Simulation summary

r2SCAN predicts that Ta₃Rh₂IrSn₃ [Imm2] has an atomic volume of 19.6 Å3/atom.